1. the reaction Rh(cyclo[CCH2CH2CHCHCH2CH2CH])(acac)* → Rh(acac)* + cyclo[CCH2CH2CHCHCH2CH2CH]* on Rh(211), acac: acetylacetonate: harmonic transition-state theory on optB88-vdW//rev-vdW-DF2 (remark: the same calculation in rev-vdW-DF2 missed its lab check on barriers) log10(k_rev/s⁻¹) at 300 °C, per site at unit coverages 9.0
2. cubic (zinc blende) Al₀.₇₅Sc₀.₂₅N with 4.17% cation substitution by Hf and 4.17% anion substitution by C, fully relaxed, single Al₃₄Sc₁₂Hf₂C₂N₄₆ SQS: r2SCAN+rVV10 effective coordination number of N 3.8, mean bond length at N sites 1.946 Å, effective coordination number of C 4.0, mean bond length at C sites 1.990 Å
3. amorphous GaZnO_x (Ga/Zn = 5/1), Zn atom (bonded to 4 O; 2.84 Å from the defect) at an O vacancy with one H 2.4 Å away (charge -1; as H on metal; the missing O was bonded to 3 Ga; the metals nearest to the vacant site are Ga at 1.5 Å, Ga at 1.7 Å, Ga at 2.1 Å, Ga at 3.1 Å and Zn at 3.4 Å): LAK on r2SCAN geometries (remark: such values missed their lab check; a learned potential made the glass; metals trap two of the electrons) ⁶⁷Zn quadrupolar coupling constant C_Q -17.3 MHz
4. 4H-SiC (space group P63mc), B on C's site next to P on Si's site, 4H polytype, charge +1, spin 1/2, on the quasi-cubic site of C and the quasi-cubic site of Si, about C1 symmetry, nucleus: C with 4 Si at 1.89 to 1.91 Å, 3.07 Å from the atom with the most spin, mean of 2 alike: HSE06 smallest-magnitude principal value of the ¹³C hyperfine tensor 3.64 MHz, intermediate-magnitude principal value of the ¹³C hyperfine tensor 3.78 MHz, largest-magnitude principal value of the ¹³C hyperfine tensor 38.2 MHz, core-polarization correction to the ¹³C Fermi-contact hyperfine coupling -13.1 MHz
5. W_Zn-doped Zn₂SnO₄ (P₄₁₂₂) at 6.25% site fraction, 1.5×10²¹ W/cm³, periodic array of neutral dopants, site beside 6 O, at the undoped r2SCAN lattice, site symmetry 2: r2SCAN (remark: not checked against measurements) mean radius R1 of the first coordination shell of W 2.119 Å, minimum nearest-neighbor bond length d_min of W 2.096 Å, maximum nearest-neighbour distance of W 2.141 Å, off-centre displacement of tungsten 0.07 Å, magnetic moment per dopant atom 3 Bohr magnetons, ⟨dNN⟩ of the replaced atom in the pure host 2.123 Å
6. gaseous GaCpMe, name: (cyclopentadienyl)(methyl)gallium: binary-encounter-Bethe (BEB) theory on G0W0 levels//ωB97X-D3(BJ) (remark: not checked against measurements) electron-impact ionization rate constant (Maxwellian EEDF, Te = 2 eV) 1.2e-15 m³/s, electron-impact ionization rate constant (Maxwellian EEDF, Te = 3 eV) 6.7e-15 m³/s, electron-impact ionization rate constant (Maxwellian EEDF, Te = 5 eV) 3.4e-14 m³/s, electron-impact ionization rate constant (Maxwellian EEDF, Te = 10 eV) 1.5e-13 m³/s
7. O interstitial near the amorphous Al₂O₃/amorphous In₃GaZn₂O₈ interface, a-Al₂O₃ at 2.3 Å from interface 1, charge state +2: 2 O, charge state -2: 1 Al + 1 In + 1 Zn: TASK (remark: one site in one model; a metastable level in HSE06; the glass itself may hold the carrier; its depth differs with its charge; the same calculation in HSE06 missed its lab check) (-1/-2) charge transition level above the VBM of amorphous In₃GaZn₂O₈ 0.82 eV
8. rearranged form of amorphous HfO2 with F, then modified (added HF: 1.7 per nm²), recoil ejection of HfF from the surface, outward-normal kick to the whole HfF group, 4 Hf-F and 1 Hf-O bonds to the surface, Hf 1.84 Å below the highest atom, 1.19 nm² cell, 0 K: r2SCAN molecular dynamics (remark: not checked against measurements; may be off, as the trajectory didn't conserve energy well; a learned potential made the glass; the threshold for a recoil of one of its atoms alone could be quite different) Eth (Hf ejected as HfF₄) 11.7 eV